Within LAK, SrCa3Mg4 (P4/mmm, tetragonal) is found to have a mean density of states in a window of roughly ±0.4 eV centred on E_F of 0.770 states/eV per atom.

Within optPBE-vdW, a slab model of the (110) surface of Ti3RhPt2 (thickness ≈ 8 Å, indexed as {110} in the underlying tetragonal cell) is found to have a calculated bandgap energy of 0.00 eV.

Within r²SCAN, the (010) surface of La2Fe2Al2C (C2/m) (6.3 Å film) is found to have a mean density of states in a window of roughly ±0.2 eV centred on E_F of 1.001 states/eV per atom.

A neutral I-site vacancy (site 2 of 2) in MoTlOI4 (P1, triclinic) (supercell size: 28 atoms, reference: pure elements) was studied in HSE (remark: not the ground state; doubtful: it includes the strain energy of another functional's geometry), where its formation enthalpy equals 1.15 eV.